Simulation summary

| Crystal | System | Theory | Remark | Average DOS within approximately ±0.4 eV of the Fermi level [states/eV per atom] | Spin polarization ratio near the Fermi energy [%] | Total spin moment per cell [μB] | Largest on-site spin moment [μB] |
|---|---|---|---|---|---|---|---|
| B2 PdIn | In-site vanadium, 1 of 16 replaced | hybrid DFT (HSE06) | doubtful: the run may have ended in a false, metastable or unconverged electronic or spin state | 0.328 | 10.09 | 2.724 | 2.530 |